First-principles data

At the r²SCAN+rVV10 level, HoH₂I [R3̄m, rhombohedral] shows a mass density of 7.02 g/cm3 and a signed distance to the hull of all other phases (positive above) of 4 meV per atom.
At the r2SCAN meta-GGA level, MnGe₂Se₄ [Pnma, orthorhombic] shows a mass density of 4.80 g/cm3, a signed distance to the hull of all other phases (positive above) of 39 meV per atom and an atomisation energy per atom of 3.45 eV per atom.
At the r2SCAN meta-GGA level, Ni₄Rh₃ [I4/mmm, tetragonal] shows a mass density of 10.60 g/cm3, a signed distance to the hull of all other phases (positive above) of 39 meV per atom, an atomisation energy per atom of 4.95 eV per atom and a DOS at the Fermi level of 0.99 per eV per atom.
At the r2SCAN meta-GGA level, Er3Zn7Ga4 [C2/m] shows a mass density of 8.49 g/cm3, a signed distance to the hull of all other phases (positive above) of 12 meV per atom and a DOS at the Fermi level of 0.24 per eV per atom.
According to r2SCAN meta-GGA, TcBe3 [P4/mmm] has a mass density of 5.43 g/cm3, a signed distance to the hull of all other phases (positive above) of 54 meV per atom, an atomisation energy per atom of 4.70 eV per atom and a DOS at the Fermi level of 0.29 per eV per atom.
At the r²SCAN+rVV10 level, Heusler Ni₂HfGa shows a mass density of 11.22 g/cm3, a signed distance to the hull of all other phases (positive above) of 51 meV per atom, an atomisation energy per atom of 5.45 eV per atom and a DOS at the Fermi level of 0.68 per eV per atom.
At the r2SCAN meta-GGA level, Cs₄Au₃ [I4̄3d, cubic] shows a mass density of 5.91 g/cm3, a signed distance to the hull of all other phases (positive above) of 14 meV per atom, an atomisation energy per atom of 2.17 eV per atom and a DOS at the Fermi level of 1.10 per eV per atom.
At the r2SCAN meta-GGA level, Rb₆PdSi₂ [R3̄m, rhombohedral] shows a mass density of 3.11 g/cm3, a signed distance to the hull of all other phases (positive above) of 252 meV per atom, an atomisation energy per atom of 1.90 eV per atom and a DOS at the Fermi level of 0.36 per eV per atom.
According to r²SCAN+rVV10, Ba₂Sb₂S₅ [Pca2₁, orthorhombic] has a mass density of 4.38 g/cm3, a signed distance to the hull of all other phases (positive above) of 30 meV per atom and an atomisation energy per atom of 4.15 eV per atom.
According to r2SCAN meta-GGA, Cu2HgGeTe2S2 [Fmm2] has a mass density of 6.19 g/cm3, a signed distance to the hull of all other phases (positive above) of 81 meV per atom and an atomisation energy per atom of 3.03 eV per atom.
At the r²SCAN+rVV10 level, Nd₄Bi₃Te [I4/mmm, tetragonal] shows a mass density of 8.29 g/cm3, a signed distance to the hull of all other phases (positive above) of -1 meV per atom and a DOS at the Fermi level of 0.26 per eV per atom.
At the r2SCAN meta-GGA level, Nb₅C₂ [C2/c, monoclinic] shows a mass density of 7.83 g/cm3, a signed distance to the hull of all other phases (positive above) of 89 meV per atom, an atomisation energy per atom of 7.19 eV per atom and a DOS at the Fermi level of 0.55 per eV per atom.
According to r2SCAN meta-GGA, La2MgTiO6 [P21/c] has a mass density of 6.06 g/cm3, a signed distance to the hull of all other phases (positive above) of -29 meV per atom and an atomisation energy per atom of 6.70 eV per atom.
According to DFT (PBEsol), Hf₂PdSb₃ [P4̄m2, tetragonal] has a mass density of 10.67 g/cm3, a signed distance to the hull of all other phases (positive above) of 69 meV per atom and a DOS at the Fermi level of 0.50 per eV per atom.
According to r2SCAN meta-GGA, CaMgGeO₄ [Pnma, orthorhombic] has a mass density of 3.73 g/cm3, a signed distance to the hull of all other phases (positive above) of 0 meV per atom and an atomisation energy per atom of 5.40 eV per atom.
At the r2SCAN meta-GGA level, AgMgGaTe₃ [C222₁, orthorhombic] shows a mass density of 5.11 g/cm3, a signed distance to the hull of all other phases (positive above) of 14 meV per atom and an atomisation energy per atom of 2.94 eV per atom.